DFT results

We ran r2SCAN+rVV10 on Ge3C3Sb2 [P3m1, trigonal] and found that its E_f is 0.08 eV per atom.

When Co2RhGa2 [I4/mmm, tetragonal] is calculated with r2SCAN+rVV10, the E_f is -0.34 eV per atom.

We ran r2SCAN+rVV10 on LiTlBr4 [P2_1/c, monoclinic] and found that its E_f is -0.94 eV per atom.

When Fe2CoCu [Fm-3m, cubic] is calculated with r²SCAN, the E_f is 0.04 eV per atom.

We ran r2SCAN+rVV10 on PtTiF7 [P2/c, monoclinic] and found that its E_f is -2.59 eV per atom.

We ran HSE06+D3 on Ti16Os3Cu3Te2 [C2/m, monoclinic] and found that its E_f is -0.32 eV per atom.

When BiAsS3 [P-3m1, trigonal] is calculated with r2SCAN+rVV10, the E_f is -0.20 eV per atom.

We ran r²SCAN on SrSnC [Immm, orthorhombic] and found that its E_f is -0.52 eV per atom.

When MnFeGeO4 [Pnma, orthorhombic] is calculated with r2SCAN+U+rVV10, the E_f is -1.85 eV per atom.

We ran r2SCAN+rVV10 on Cu4(SO4)Se [P4/n, tetragonal] and found that its E_f is -0.72 eV per atom.

When Hg2SiSF6 [I-42d, tetragonal] (spin-paired calculation) is calculated with r²SCAN, the E_f is -2.30 eV per atom.

When W2MnCoB2 [Pmc2_1, orthorhombic] is calculated with r²SCAN, the E_f is -0.33 eV per atom.

When ZnGeSiO5 [P2/c] is calculated with r²SCAN, the E_f is -2.17 eV per atom.

When Cu4TaO4 [P2/c] is calculated with r²SCAN, the E_f is -1.40 eV per atom.

We ran r²SCAN on Ag2SiO3(O2) [I4_1/a, tetragonal] and found that its E_f is -1.13 eV per atom.

When Li2CoO3 [Fddd, orthorhombic] is calculated with r2SCAN+U, the E_f is -1.68 eV per atom.